DFT results

Formula	Space group	Theory	Result
W2Co3P (tungsten cobalt phosphide)	P6_3/mmc, #194	DFT (r2SCAN)	magnetic moment 0.00 μB/atom
Nb3TeBr4Cl3	P3m1, #156	r2SCAN+rVV10 shifted to the HSE06 gap	refractive index at long wavelengths 2.59; electronic permittivity 6.71; refractive index at 589 nm 2.51; birefringence at long wavelengths 0.314; birefringence at 589 nm 0.280; onset of direct absorption at 1 per μm 1.59 eV
C6H4MoN6O8Zn2	I-42m	r2SCAN+rVV10	volume 16.0 Å³/atom
La2Rh3AgGe4 (lanthanum rhodium silver germanide)	P-4m2, #115	DFT (r2SCAN)	nearest neighbours (Rh–Ge) 2.45 Å; nearest neighbours (Ag–Ge) 2.59 Å; nearest neighbours (La–Ge) 3.27 Å
C4H14CdCl2N2O5S	P21	r2SCAN+rVV10	gap slope with pressure 92.5 meV/GPa; calculated gap slope with log volume -2.49 eV; calculated least direct gap slope with log volume -2.48 eV; hydrostatic bulk modulus 26.9 GPa
SrNiF5 (strontium nickel fluoride)	C2/c, #15	hybrid DFT (HSE06)	sizes of the largest moments within atomic spheres (Ni) 0.85 μB
NbVSe4 (niobium vanadium selenide)	P2/m, #10	r2SCAN+rVV10	formation energy -0.91 eV/atom
intermetallic La4NiZn	P2_1/m, #11	DFT (r2SCAN)	magnetic moment 0.06 μB/atom